According to PBE, Al2B3N4P (space group Imm2) has a theoretical widest gap near the Fermi level of 0.971 eV and a theoretical gap between filled and empty levels of 0.971 eV.

According to WC, a (10-10) slab of NiAs-type SnCu (space group P63/mmc) (t_film = 14.1 Å) (remark: doubtful: it includes the strain energy of another functional's geometry) has a surface energy of 1.15 J/m2.

At the PBEsol level, a (001) slab of CrB-type CaSi (t_film = 9.7 Å) shows a work function of 3.46 eV.

At the PBE+D3(BJ) level, MnFeSeTe (space group Pmm2) shows an energy of formation of -0.19 eV/atom.

At the revPBE+D3(BJ) level, Cs2PbSnBr6 (space group P4/mmm) shows a volume of 40.1 Å³/atom.

At the PBE level, a (11-20) slab of wurtzite CdS (space group P63mc) (t_film = 8.4 Å) shows an electron affinity of 4.28 eV. In experiments on CdS (P63mc), the electron affinity is 4.5 eV (approximate value).

At the PW91 level, a (11-20) slab of BeGeAs2 (space group R3m) (t_film = 5.7 Å) shows a work function of 5.35 eV.

At the PET-OMat-S (machine-learned potential) level, a (10-10) slab of Zr2CN (space group R-3m) (t_film = 4.7 Å) shows a surface energy of 2.86 J/m2.